First-principles data

According to DFT-r2SCAN, orthorhombic sodium trithiophosphate (Cmc2$_{1}$) has a vibrational free energy (50 K) of 48 meV/atom, a vibrational free energy (100 K) of 45 meV/atom, a vibrational free energy (200 K) of 29 meV/atom, a vibrational free energy (298 K) of 4 meV/atom, a vibrational free energy (600 K) of -112 meV/atom and a vibrational free energy (1000 K) of -324 meV/atom.
At the DFT-r2SCAN level, hexagonal La$_{3}$NiGaS$_{7}$ (P6$_{3}$) shows a vibrational free energy (50 K) of 34 meV/atom, a vibrational free energy (100 K) of 31 meV/atom, a vibrational free energy (200 K) of 13 meV/atom, a vibrational free energy (298 K) of -15 meV/atom, a vibrational free energy (600 K) of -144 meV/atom and a vibrational free energy (1000 K) of -374 meV/atom.
According to DFT-r2SCAN, monoclinic NaP$_{4}$N$_{7}$ (C2/c) has a vibrational free energy (50 K) of 112 meV/atom, a vibrational free energy (100 K) of 111 meV/atom, a vibrational free energy (200 K) of 107 meV/atom, a vibrational free energy (298 K) of 97 meV/atom, a vibrational free energy (600 K) of 42 meV/atom and a vibrational free energy (1000 K) of -81 meV/atom.
According to DFT-r2SCAN, Hf2ZrC3 (P-3m1) has a vibrational free energy (50 K) of 68 meV/atom, a vibrational free energy (100 K) of 67 meV/atom, a vibrational free energy (200 K) of 58 meV/atom, a vibrational free energy (298 K) of 42 meV/atom, a vibrational free energy (600 K) of -42 meV/atom and a vibrational free energy (1000 K) of -209 meV/atom.
At the DFT-r2SCAN level, triclinic La$_{2}$CrO$_{2}$Se$_{2}$ (P$\bar{1}$) shows a vibrational free energy (50 K) of 38 meV/atom, a vibrational free energy (100 K) of 34 meV/atom, a vibrational free energy (200 K) of 16 meV/atom, a vibrational free energy (298 K) of -13 meV/atom, a vibrational free energy (600 K) of -141 meV/atom and a vibrational free energy (1000 K) of -369 meV/atom.
According to DFT-r2SCAN, Zn2GeO4 (P4122) has a vibrational free energy (50 K) of 68 meV/atom, a vibrational free energy (100 K) of 67 meV/atom, a vibrational free energy (200 K) of 59 meV/atom, a vibrational free energy (298 K) of 44 meV/atom, a vibrational free energy (600 K) of -38 meV/atom and a vibrational free energy (1000 K) of -202 meV/atom.
At the r2SCAN+U level, CaNiP2O7 (P-1) shows a vibrational free energy (50 K) of 91 meV/atom, a vibrational free energy (100 K) of 90 meV/atom, a vibrational free energy (200 K) of 82 meV/atom, a vibrational free energy (298 K) of 69 meV/atom, a vibrational free energy (600 K) of -5 meV/atom and a vibrational free energy (1000 K) of -153 meV/atom.
At the DFT-r2SCAN level, CoNb3S6 (P6322) shows a vibrational free energy (50 K) of 48 meV/atom, a vibrational free energy (100 K) of 46 meV/atom, a vibrational free energy (200 K) of 35 meV/atom, a vibrational free energy (298 K) of 16 meV/atom, a vibrational free energy (600 K) of -86 meV/atom and a vibrational free energy (1000 K) of -278 meV/atom.